Simulation summary

thermal atomic layer deposition of nickel on Ni(111) from Ni(dmap)2 and Si$_{2}$H$_{6}$, dosed in that order, doses: 10 Pa for 2 s then 100 Pa for 10 s, with 5 s purges, dmap: 1-dimethylamino-2-propoxide by a mean-field microkinetic model on r2SCAN+rVV10//rev-vdW-DF2 (worse than guessing on published processes) (remark: this model missed its lab check; the model has no sink for the precursor's carbon, so any that stays limits growth; no growth of Ni, with solid SiO2 favoured; that may be false, as this functional puts deposition too far uphill) => net Ni growth per cycle (100 °C) 0.00 atoms/nm²